DFT results

[PBE] Zn3SSeTe [Cm]: volume = 24.1 Å³/atom
[PBEsol] ThCr2Si2-type BaZn2P2, (101) slab, 11.4 Å slab: electron affinity = 4.17 eV
[PW91] BaSrRuO4 [I4mm], (100) surface, 9.7 Å film: density of states within about 0.2 eV of the Fermi level = 0.688 states/eV per atom
[PBE] Eu1 Ge2 [P6/mmm, #191], (11-20) slab, 6.6 Å slab: work function = 3.79 eV
[PBEsol] PbCdS2 [R-3m], (11-20) surface, 6.0 Å film: mean distance to the nearest neighbour = 2.591 Å, distance between the film's outermost nuclei = 4.096 Å, shortest distance between two atoms = 2.454 Å
[PBE] C1 N1 Sc1 Ti1 [R3m, #160], (11-20) slab, 4.7 Å slab: surface energy = 2.97 J/m2
[PBE] C2 Hf1 Si1 [P63mc, #186], (11-20) slab, 6.6 Å slab: surface energy = 1.32 J/m2
[PBEsol] Sc2AlN3 [P-3m1], (10-10) surface, 5.3 Å film: mean distance to the nearest neighbour = 1.940 Å, distance between the film's outermost nuclei = 4.681 Å, shortest distance between two atoms = 1.823 Å